Computed values

(2×1) Si₀.₅Ge₀.₅(100) with one hydrogen atom chemisorbed on each atom of the surface dimers, etch step (*Ge)(*Si)(*SiH)GeF + HF(g) → (*Ge)(*SiH)GeF2 + *SiH (HF breaking the Ge-Si back bond), at the Ge initially bonded to F (1.77 Å), Si (2.40 Å), Si (2.46 Å) and Ge (2.44 Å), breaking its 2.40 Å bond, 1.22 nm² cell; HSE06-D3(BJ)//r²SCAN+rVV10 (remark: not checked against measurements; one random arrangement of the alloy); E_ads of the reactant (negative if bound) -0.49 eV; reaction energy from separated reactants to product 0.08 eV
α-cristobalite SiO2(101) with 4.9 single silanols per nm², band of the bend of OH bonded to Ga and Si (one mode per cell) at the reacting site after the step Ga-O-H* + HfCl4 → Ga-O-HfCl3* + HCl (earlier: GaMe3 binds at O-H and loses Me as CH4, then H2O replaces the grafted group's Me with OH, releasing CH4 (twice)), 1.6 nm² cell; r²SCAN+rVV10 (remark: not checked against measurements; the product may have lower forms); I_IR per cell (E ⊥ surface) 21 km/mol
zinc tin oxide (Zn₂SnO₄) in P4₁22, substitutional Co on the Sn site (Co_Sn); r2SCAN (remark: this charge state isn't settled); d_NN(Co–O) at q = +3 1.86 Å; cobalt displacement from the lattice site in the +3 charge state 0.22 Å
a-InGaO (In:Ga = 2:1), In atom (bonded to 5 O; 2.77 Å from the defect) at interstitial H (charge +1; as a hydroxyl; nearest metals Ga at 2.2 Å, Ga at 2.5 Å, In at 2.7 Å, In at 2.8 Å and Ga at 2.8 Å); r2SCAN (remark: not checked against measurements; a learned potential made the glass; without the cell's charged background, about 0.2 eV higher per unit of positive charge; with the core hole its sign may differ); In 1s XPS binding energy shift (initial-state approximation) referenced to the mean of all In sites in the defect-free film -0.14 eV; initial-state indium 1s core-electron binding energy minus that of the same atom without the defect 0.09 eV
monoclinic ZrO₂ in P2₁/c, Cl–Mg defect pair (Cl_O–Mg_Zr), charge -2, spin 1/2, on the O site with 3 Zr at a mean 2.09 Å, about C1 symmetry, nucleus: Cl with 1 Mg at 2.35 Å and 2 Zr at 2.48 to 2.53 Å, part of the defect, 2.48 Å from the atom with the most spin; HSE06 (remark: the isotropic part lacks core polarization; in a test radical the isotropic part was over 25% off the all-electron value); smallest-magnitude principal value of the ³⁵Cl hyperfine tensor -0.03 MHz; principal component of A(³⁵Cl) with the second-largest magnitude -1.58 MHz; ³⁵Cl principal hyperfine coupling constant of largest magnitude -2.22 MHz
isolated Na adatom on clean β-Mo₂N(001); RPBE (remark: the same calculation in r2SCAN+rVV10 missed its lab check on barriers); E_a for hopping along the fast-diffusion direction 0.125 eV
β-SiC, substitutional Au on the Si site (Au_Si), 3C polytype, charge 0, spin 3/2, about Td symmetry, nucleus: Si with 4 C at 1.89 Å, 4.36 Å from the atom with the most spin, mean of 6 alike; PBEsol on HSE06 geometries (remark: the isotropic part lacks core polarization); isotropic part of the ²⁹Si hyperfine tensor 0.34 MHz; anisotropic ²⁹Si hyperfine constant b (A∥ = a + 2b) -0.09 MHz
beta-Ga₂O₃ in C2/m, Zn–vacancy defect pair (Zn_Ga–V_O), charge -1, on the O site with 3 Ga at 1.84 to 1.94 Å and the Ga site with 6 O at 1.94 to 2.07 Å, atom: Ga with 3 O at 1.89 to 1.94 Å and 1 Ga at 2.49 Å, 1.6 Å from the defect; HSE06 ΔSCF on r²SCAN geometries (remark: such values missed their lab check, which had only other elements); Ga 2p core-level shift relative to the same site in the perfect crystal -0.70 eV; Ga 2p BE shift referenced to the mean over Ga sites in the pristine host -0.65 eV